DFT results

Formula; System; Method; Remark; Adsorption energy of the reacted state relative to the gas-phase molecule (negative if exothermic) [eV]
CF2 adsorbed on GaN(0001), with H on three in four of the top Ga atoms; coverage 0.95 per nm², reacted: CHF2 (with H from the surface, on Ga); RPBE-D3//r2SCAN+rVV10; "not checked against measurements; the slab has an unscreened polarization field; other products may be lower"; -2.46
CF at the mono-H-terminated Si(111) surface, one H per topmost Si; coverage 0.87 per nm², reacted: CHF (with H from the surface, on Si); rev-vdW-DF2//r2SCAN+rVV10; not checked against measurements; -3.28
SiHCl3 on Ge(100)-(2×1) where every dimer carries one OH on one atom and one H on the other, the OH always on the same side of the row; coverage 0.78 per nm², reacted: split into SiOHCl3 (with OH from the surface, unbound) and H (on Ge), 1 Si-H bond opened; ωB97M-V//r2SCAN+rVV10; "not checked against measurements; other products may be lower"; -1.70
Br2 adsorbed on bare monoclinic HfO2(-111); coverage 0.76 per nm², reacted: split into Br (on Hf) and Br (on O), 1 Br-Br bond opened; r2SCAN+rVV10; "not checked against measurements; other products may be lower"; -1.19